[r2SCAN+rVV10] bare silicon (001) surface with a 2×1 reconstruction, band of the wag of SiH2 bonded to two Ge (one mode per cell) at the reacting site after the step SiH2(g) → SiH2* (at the two atoms of one dimer (bare Ge and bare Ge)), A_cell = 2.4 nm² (remark: the product may have lower forms): harmonic wavenumber = 583 cm-1, harmonic wavenumber with D in place of H = 434 cm-1
[LAK on r2SCAN geometries] a-InZnO (In:Zn = 1:1), O atom (bonded to 2 In and 2 Zn; 2.99 Å from the defect) at an O vacancy (charge +2; the missing O was bonded to 3 In and 1 Zn; nearest metals Zn at 2.1 Å, In at 2.2 Å, In at 2.5 Å, In at 2.7 Å and Zn at 3.4 Å) (remark: such values missed their lab check; a learned potential made the glass): quadrupole coupling C_Q of ¹⁷O = 1.26 MHz